Calculated properties

clean Ru(0001), surface Ru atom (bonded to 9 Ru, and to W of the adsorbate; level with the adsorbate-free surface's top heavy atom; one of 2 alike) beside the adsorbed product of the step WCl4* → WCl3* + Cl* (earlier: WCl5 dissociates at its bond to Cl), adsorption density 0.99 nm⁻²
functional: RPBE ΔSCF on r2SCAN+rVV10 geometries
remark: its lab check passed, but had no case like this; the product may have lower forms
EB(Ru 3d5/2) (EF = 0, calibrated to one experimental line): 279.74 eV
Ru 3d5/2 core-level shift with respect to the substrate line: -0.26 eV